First-principles data

Task: estimate the rev-vdW-DF2 result for Sc(MeCp) adsorbed on Sc/Si-terminated ScSi(010) (axes c < a < b).
Answer: shortest Sc–Si bond length between adsorbate and surface 2.60 Å, d_min(Sc_ads-Sc_surf) 3.32 Å, shortest C–Sc bond length between adsorbate and surface 2.68 Å, shortest H–Sc bond length between adsorbate and surface 2.26 Å, largest Sc-C bond length inside the adsorbate 2.48 Å and longest intra-adsorbate C-C bond length 1.50 Å